Compound; Space group; Theory; Heat of formation [eV atom⁻¹]
NiCr2TiO6; R3; r2SCAN+U; -2.41
LiMnCrTi3(PO4)6; R3; r2SCAN+U; -2.73
YAuIn3; I4mm; DFT (r2SCAN); -0.45
CaGaAl2; Pnma; DFT (r2SCAN); -0.37
RbCuScTe3; Cmcm; r2SCAN+rVV10; -1.00
Hf4InGeC2; P-6m2; DFT (r2SCAN); -0.85
BaLa4Ag5; P4/mmm; DFT (r2SCAN); -0.25
Ba2PdGa4Ge3; P-4m2; DFT (r2SCAN); -0.48
IrCu3; P4/nmm; DFT (r2SCAN); 0.04
Mo12NiSi3; Pmmm; DFT (r2SCAN); -0.24
Ra2As6O11; P1; DFT (r2SCAN); -1.77
VFeRu2; P4/mmm; DFT (r2SCAN); -0.22
K6Br3Cl2F; C2/m; r2SCAN+rVV10; -2.21
Hf2AlSi; Amm2; DFT (r2SCAN); -0.67
LaPu4S5; C2/m; DFT (r2SCAN); -2.23
AgScS2; C2/m; DFT (r2SCAN); -1.43